Compound & System & Theory & Remark & Energy of the initial state relative to the neutral dangling bond alone and HCl in the gas [eV] \\
\hline
Ge_2Si≡Ge• centre near the interface of SiO$_2$ on relaxed Si$_{0.25}$Ge$_{0.75}$(001) & 0.5 Å into the Si0.25Ge0.75 from interface 2, total charge 0, reaction: Ge• + HCl → Ge-Cl + H & RPBE & one path at one site in one model; the released atom ends up bonded, not free; the reactants have a lower arrangement; not checked against measurements & 1.46 \\